Calculated properties

At the WC level, In<sub>2</sub>SSn (I-42d, #122) (+1.5% biaxial strain in the (001) plane) shows a strain-induced change in total energy of 1.978 meV per atom and an average in-plane stress (σ<sub>xx</sub> + σ<sub>yy</sub>)/2 (tensile > 0) of 0.661 GPa.